Calculated properties

crystal & symmetry & method & log-log slope of magnetic moment versus volume & modulus of hydrostatic compression [GPa] \\
\hline
Cr3Si-type V₃Pt & - & r²SCAN & 5.63 & 214 \\
trigonal FeAlIrO₆ & #163 & r2SCAN+U & 0.30 & 190 \\
Ag6MgF12 & R-3 & r²SCAN & 0.07 & 66.5 \\
cubic Cu₆MnO₈ & #225 & r2SCAN+U & 0.61 & 150 \\